Calculated properties

ScAuGe [F-43m, cubic] by HSE06 hybrid DFT → calculated minimum direct energy gap 1.26 eV
ZrCo3Si2 [P6/mmm, hexagonal] by r2SCAN meta-GGA → volume per atom 12.6 Å³ per atom
K2NaAlF6 [Fm-3m] by r²SCAN0 → enthalpy of formation -3.55 eV/atom
Mg2MnH7 [Cmcm, orthorhombic] by r2SCAN meta-GGA → enthalpy of formation -0.21 eV/atom
CrZn2 [P6/mmm, hexagonal] by DFT (PBE) → theoretical density 7.03 g cm⁻³, ΔE vs. competing phases 93 meV/atom, cohesive energy 2.02 eV/atom, density of states at the Fermi level 0.08 per eV per atom
MnO [Cmmm, orthorhombic] by r²SCAN+U → net spin moment 0.00 μB per atom
Cs4Cr3Cl12 [Cm, monoclinic] by r²SCAN+U → enthalpy of formation -1.82 eV/atom
FeAsS [P21/c, monoclinic] by HSE06 hybrid DFT → calculated E_g 1.28 eV; vs observed: band gap = 0.78 eV
Na3VNF5 [P1, triclinic] by r²SCAN+U → net spin moment 0.00 μB per atom
CrRuRhSb [F-43m] by r2SCAN meta-GGA → net spin moment 1.01 μB per atom
FeCrVO7 [Cc, monoclinic] by DFT (PBE) → enthalpy of formation -1.77 eV/atom
Ag3TaTe4 [P-43m, cubic] by HSE06 hybrid DFT → calculated E_g 1.98 eV
Pd3Pb2S2 [Pmma, orthorhombic] by DFT (PBE) → theoretical density 8.69 g cm⁻³, ΔE vs. competing phases 22 meV/atom, cohesive energy 3.72 eV/atom, density of states at the Fermi level 0.23 per eV per atom; vs observed: Pd3Pb2S2 (laflammeite, monoclinic): density = 9.41 g/cm³ (natural mineral, calculated from X-ray cell)
NbSiSe4Br4 [P-1, triclinic] by DFT-LDA → volume per atom 27.7 Å³ per atom
Y(BH4)Br2 [I222, orthorhombic] by r²SCAN+rVV10 → enthalpy of formation -0.91 eV/atom
WOSCl2 [Imm2, orthorhombic] by vdW-DF3-opt2 → net spin moment 0.00 μB per atom